## gallium replacing one aluminum atom in the outermost layer of the (110) surface of NiAl terminated by aluminum and nickel
rev-vdW-DF2 results
height of Ga above the clean surface's top atoms: 0.09 Å
displacement of Ga from the lattice site: 0.09 Å
distance from Ga to the nearest Ni: 2.50 Å
distance from Ga to the nearest Al: 2.89 Å
Bader charge of Ga: 0.14 e
largest displacement of a host atom: 0.02 Å

## Ga in place of one Al atom in the top plane of the Al/Co-terminated CoAl(110) surface
rev-vdW-DF2 results
height of Ga above the clean surface's top atoms: 0.10 Å
displacement of Ga from the lattice site: 0.10 Å
distance from Ga to the nearest Co: 2.46 Å
distance from Ga to the nearest Al: 2.84 Å
Bader charge of Ga: 0.10 e
largest displacement of a host atom: 0.02 Å